| Crystal | System | Theory | Remark | Result |
|---|---|---|---|---|
| NH2/H-terminated Si(100)-(2×1) (one of each per dimer, all NH2 on the same side of the dimer row) | reaction N-H* + HfCl4 → N-HfCl3* + HCl at a full inhibitor layer of butanethiol (bound by BuSH + NH2* → C4H9S* + NH3; 3.4 per nm²), less one molecule per cell,, 1.18 nm² cell, gas at 10 Pa | transition-state theory on optB88-vdW//r²SCAN+rVV10 | not checked against measurements; from a constrained structure, not a true saddle; with estimated vibrations | Arrhenius activation energy of the reaction from the adsorbed state (250 °C) 1.52 eV; log10 of the rate constant of the reaction from the adsorbed state in s⁻¹ (250 °C) -0.3; log10 of the reverse rate constant in s⁻¹ (250 °C) 10.4; log10 of the reaction probability per collision (250 °C) -4.2 |
| TiN (100), bare | reaction Ru(chd)(CO)3 → Ru(chd)(CO)2* + CO* (Ru(chd)(CO)3 = tricarbonyl(1,3-cyclohexadiene)ruthenium) at a full inhibitor layer of trimethoxy(propyl)silane (bound by Si(nPr)(OMe)3 → SiC5H13O2* + CH3O*; 1.7 per nm²), less one molecule per cell,, 1.78 nm² cell, gas at 10 Pa | transition-state theory on rev-vdW-DF2//r²SCAN+rVV10 | not checked against measurements; with estimated vibrations | Arrhenius activation energy of the reaction from the adsorbed state (250 °C) 0.71 eV; log10 of the rate constant of the reaction from the adsorbed state in s⁻¹ (250 °C) 6.3; log10 of the reverse rate constant in s⁻¹ (250 °C) 8.5; log10 of the forward rate per site in s⁻¹, ignoring the reverse reaction (250 °C) -3.0 |
| bare Cu(100) | reaction [C4H9S]* + MoCl5 → Cl* + [C4H9S]MoCl4 at a full inhibitor layer of butanethiol (bound by BuSH → C4H9S* + ½ H2; 5.9 per nm²), less one molecule per cell,, 1.01 nm² cell, gas at 10 Pa | transition-state theory on rev-vdW-DF2//r²SCAN+rVV10 | not checked against measurements; from a constrained structure, not a true saddle; the adsorbed precursor is ionized, so this holds only at about one per cell; the reference layer relaxed to a lower form; the top may be a constrained point on the way into the layer; with estimated vibrations | Arrhenius activation energy of the reaction from the adsorbed state (400 °C) 0.61 eV; log10 of the rate constant of the reaction from the adsorbed state in s⁻¹ (400 °C) 7.6 |
| methylated amorphous SiO2 (a model of SiOCH), with 2.8 Si-CH3 and 1.4 OH per nm², carrying the product of O-H* + Mo(NMe2)4 → O-Mo(NMe2)3* + HNMe2 | reaction Mo(NMe2)3* + H2 → MoH(NMe2)2* + HNMe2, 1.45 nm² cell, gas at 10 Pa | transition-state theory on optB88-vdW//r²SCAN+rVV10 | not checked against measurements; a bond of the adsorbed molecule is much longer than in the gas; one patch of a glass that a learned potential made; the reference surface isn't in its lowest form; the reference surface relaxed to a lower form; the slab may have a lower form | Arrhenius activation energy of the reaction from the adsorbed state (250 °C) 1.22 eV; log10 of the rate constant of the reaction from the adsorbed state in s⁻¹ (250 °C) 1.1 |